NaZn13 (Fm-3c), neutral V(Zn) (12-fold site), 28-site supercell, μ_Zn at the Zn-rich limit
functional: GGA-PBEsol
defect formation energy: 0.3 eV

GeSi3 (Pmn21), neutral Si interstitial, under +1.5% of biaxial strain in the (001) plane, 32-atom cell, Si-rich
functional: PET-OMat-S (machine-learned potential)
defect formation energy: 3.4 eV

WTaS2Se2 (P-6m2), neutral Li(i), 24-atom host supercell, chemical potentials taken from the elemental phases
functional: GGA-PBE
remark: doubtful: it includes the strain energy of another functional's geometry
defect formation energy: -1.1 eV

Mo3VS7Se (Cm), neutral Vac(S) (site 4 of 7), 24-atom host supercell, chemical potentials taken from the elemental phases
functional: r²SCAN+rVV10
remark: doubtful: it includes the strain energy of another functional's geometry
defect formation energy: 3.3 eV

InGaTe2, neutral V(In) (site 2 of 2) in a sheet, 36-atom host supercell, chemical potentials taken from the elemental phases
functional: MACE-MPA-0 (machine-learned potential)
defect formation energy: 2.2 eV

TaMoSSe3 (P3m1), neutral Se(S), 24-atom host supercell, chemical potentials taken from the elemental phases
functional: PET-OMAD-S (machine-learned potential)
remark: doubtful: it includes the strain energy of another functional's geometry
defect formation energy: 0.3 eV

CdZnO2 (P3m1), neutral V(Zn) (site 3 of 3), 36-atom host supercell, chemical potentials taken from the elemental phases
functional: GGA-PBEsol
defect formation energy: 5.3 eV

InGa2P3 (I-4m2), neutral P-on-Ga antisite, 30-atom cell, from the pure elements
functional: GGA-PBEsol
defect formation energy: 2.6 eV

Si (P-1), neutral V(Si) (site 4 of 4), 32-atom host supercell, chemical potentials taken from the elemental phases
functional: spline MEAM (force field)
defect formation energy: 2.6 eV

Si13C3 (Pm), neutral Cu interstitial, 32-atom cell, Si-rich
functional: PET-OMat-S (machine-learned potential)
defect formation energy: 0.9 eV

Co2NiSi6 (P-3m1), neutral Si(Co), 36-atom host supercell, chemical potentials taken from the elemental phases
functional: r²SCAN
remark: doubtful: it includes the strain energy of another functional's geometry
defect formation energy: 3.1 eV

MgZnO2 (P3m1), neutral V(Mg), 36-atom host supercell, chemical potentials taken from the elemental phases
functional: MACE-MPA-0 (machine-learned potential)
defect formation energy: 6.6 eV

HfTaSi2 (R-3m), neutral V(Hf), 28-atom host supercell, chemical potentials taken from the elemental phases
functional: GGA-PBE
remark: doubtful: it includes the strain energy of another functional's geometry
defect formation energy: 2.1 eV

CuPt-type InGaP2, neutral V(In), 28-atom host supercell, chemical potentials taken from the elemental phases
functional: GGA-PBEsol
defect formation energy: 3.7 eV

ScGe2SbTe5 (P3m1), neutral V(Ge) (site 2 of 2), 36-atom host supercell, chemical potentials taken from the elemental phases
functional: rVV10
remark: doubtful: it includes the strain energy of another functional's geometry
defect formation energy: 0.4 eV

Si3Ge2Sn (Imm2), neutral V(Si) (site 3 of 3), 30-atom host supercell, chemical potentials taken from the elemental phases
functional: GGA-PBEsol
defect formation energy: 1.0 eV